{"compound": "interstitial C at the (101) twin boundary in C54 TiSi2", "system": "most stable site, one solute atom per 0.80 nm², with a the shortest axis and c the longest", "method": "r2SCAN meta-GGA", "shortest C-Si distance from the solute [Å]": 1.85, "shortest C-Ti distance from the solute [Å]": 2.07, "Bader charge of the C solute [e]": -2.78, "Voronoi volume of the C solute [Å³]": 8.2}
{"compound": "interstitial C at the Σ5 (210)[001] STGB in CaF2-type NiSi2", "system": "most favorable segregation site, 1 solute per 1.30 nm²", "method": "r2SCAN meta-GGA", "shortest C-Si distance from the solute [Å]": 1.83, "shortest C-Ni distance from the solute [Å]": 1.99, "Bader charge of the C solute [e]": -2.46, "Voronoi volume of the C solute [Å³]": 11.0}
{"compound": "interstitial C at the coincidence interface of C54 TiSi2(001) with Si-terminated 3C-SiC(111)", "system": "most stable site, one solute atom per 0.59 nm², matched at 3:7 surface cells, rotated by 10.7°, SiC strained by 1.6% and 1%, with a the shortest axis and c the longest", "method": "r2SCAN meta-GGA", "remark": "an idealized interface, with no sites tried inside the SiC", "shortest C-Si distance from the solute [Å]": 1.77, "shortest C-Ti distance from the solute [Å]": 2.10, "Bader charge of the C solute [e]": -2.69, "Voronoi volume of the C solute [Å³]": 10.4}
{"compound": "C11b WSi2 (103)[010] symmetric tilt grain boundary containing interstitial C", "system": "most favorable segregation site, 1 solute per 1.00 nm²", "method": "r2SCAN meta-GGA", "shortest C-Si distance from the solute [Å]": 1.88, "shortest C-W distance from the solute [Å]": 2.20, "Bader charge of the C solute [e]": -2.63, "Voronoi volume of the C solute [Å³]": 8.8}
{"compound": "interstitial carbon at the coincidence-lattice interface between Si-terminated CoSi2(111) and Si-terminated 3C-SiC(111)", "system": "lowest-energy site, one solute atom per 1.10 nm², 9:13 surface unit cell match, twist angle 13.9°, SiC strain 1.5% and 1.5%", "method": "r2SCAN meta-GGA", "remark": "an idealized interface, with no sites tried inside the SiC", "shortest C-Si distance from the solute [Å]": 1.82, "shortest C-Co distance from the solute [Å]": 2.02, "Bader charge of the C solute [e]": -2.37, "Voronoi volume of the C solute [Å³]": 9.2}
{"compound": "(011) twin boundary of MnP-structure NiSi doped with C on an interstitial site", "system": "most favorable segregation site, 1 solute per 0.66 nm²", "method": "r2SCAN meta-GGA", "shortest C-Si distance from the solute [Å]": 1.83, "shortest C-Ni distance from the solute [Å]": 1.93, "Bader charge of the C solute [e]": -2.15, "Voronoi volume of the C solute [Å³]": 8.2}
{"compound": "interstitial C at the coincidence interface of NiAl(110) with Si-terminated 3C-SiC(111)", "system": "lowest-energy site, one solute atom per 1.16 nm², 10:14 surface unit cell match, twist angle 10.9°, SiC strain 1.4% and -0.6%", "method": "r2SCAN meta-GGA", "remark": "an idealized interface, with no sites tried inside the SiC", "shortest C-Si distance from the solute [Å]": 1.85, "shortest C-Ni distance from the solute [Å]": 1.88, "shortest C-Al distance from the solute [Å]": 2.02, "Bader charge of the C solute [e]": -2.34, "Hirshfeld magnetic moment of the C solute [μB]": 0.00, "Voronoi volume of the C solute [Å³]": 8.9}